free-standing (100) film of 4 cation layers cut from body-centred tetragonal (P42/mnm) GaN, Miller indices referred to a 5.5 × 5.5 × 3.2 Å cell, clean surface by r²SCAN+rVV10 (remark: not checked against measurements) -> E_surf (mean of both faces) 1.48 J m⁻², relative energy (bulk P63mc wurtzite taken as zero) 529.5 meV per cation, energy of the crystal that it was cut from relative to the bulk wurtzite (P63mc) phase 125.9 meV per cation, abs. face-to-face vacuum-level offset 0.00 eV
amorphous Si3N4 with 4.3 NH2 and 4.3 NH per nm², inhibitor layer of HCOOH (bound by HCOOH + NH2* → CHO2* + NH3), 1.16 nm² cell by HSE06-D3(BJ)//r²SCAN+rVV10 (remark: r2SCAN+rVV10 missed its lab check on layers' densities and losses; one patch of a glass that a learned potential made; the slab has a lower form) -> reaction energy per added molecule from 0 to 0.9 per nm² -0.67 eV, reaction energy per added molecule from 0.9 to 1.7 per nm² -0.43 eV, reaction energy per added molecule from 1.7 to 2.6 per nm² -0.39 eV, reaction energy per added molecule from 2.6 to 3.4 per nm² -0.29 eV, reaction energy per added molecule from 3.4 to 4.3 per nm² -0.32 eV